Crystal, Symmetry, System, Functional, Remark, Result
AlIn2ScO6, R3, (0001) in-plane biaxial strain of +2.4%, MACE-MPA-0+D3(BJ) (machine-learned potential), -, "energy relative to the unstrained cell 14.33 meV/atom; mean in-plane stress, positive in tension 8.146 GPa"
BiVBr6, -, "sheet, +3% uniaxial strain along a shortest lattice vector", HSE06 hybrid DFT, -, ionization energy 7.45 eV
YPt2Ga2, I4/mmm, -4.5% biaxial strain in the (110) plane, DFT (PBE), -, strain normal to the (110) plane 11.06 %
TiHfSn2O6, Pmm2, -, DFT (PBE), doubtful, electron effective mass 0.54 electron masses
ordered Ge0.625Si0.375, R3m, under uniaxial strain of +0.75% in the [0001] direction, DFT (PBEsol), -, hole mass (harmonic mean over directions) 0.110 m_e
zinc-blende AlP, F-43m, "+1% biaxial strain in the (110) plane, other dimensions held", GFN1-xTB (tight binding), -, "energy relative to the unstrained cell 2.096 meV/atom; mean in-plane stress, positive in tension 1.527 GPa"
Ti3VO8, Cm, -, DFT-LDA, -, density of states within about 0.4 eV of the Fermi level 0.249 states/eV per atom; spin polarisation near the Fermi level 79.08 %; largest spin moment on one atom 0.860 μB
TiSiC2, P63mc, -, DFT (PBEsol), doubtful, hole mass (harmonic mean over directions) 1.560 m_e
Pb2ScKO6, Amm2, -, PW91, doubtful: it includes the strain energy of another functional's geometry, formation energy -1.39 eV per atom
BiAgPd2, Fm-3m, -, DFT (PBE), -, elastic constant C44 44.53 GPa; Poisson's ratio (Hill average) 0.392
Sr2AlNbO6, P4/mmm, -, DFT (PBE), doubtful, hole mass (harmonic mean over directions) 1.380 m_e
PbSn2Si, R3m, -, DFT (PBE), doubtful: it includes the strain energy of another functional's geometry, formation energy 0.23 eV per atom